Task: estimate the GGA-PBE result for hexagonal Hf3Sb [P63/mmc].
Answer: density of states within about 0.2 eV of the Fermi energy 1.204 states/eV per atom

Q: What does PET-OMAD-S (machine-learned potential) give for the trigonal CdBeSeTe (11-20) surface [P3m1] (12.5 Å thin film)?
A: The E_surf is 0.30 J m-2.

Q: What does GGA-PBEsol give for the (110) surface of Cr3Si [Fm-3m] (6.0 Å film) (remark: doubtful)?
A: The density of states within about 0.2 eV of the Fermi energy is 0.916 states/eV per atom, the DOS spin polarization near E_F is 7.77 % and the largest local magnetic moment (spin contribution) is 1.642 μ_B.

Q: What does GGA-PBE give for the neutral copper vacancy in tetragonal Cu4TiP2As2 [P4/mmm] (36-site supercell, all Δμ = 0 relative to the elemental phases)?
A: The defect formation enthalpy ΔH_f is 0.05 eV.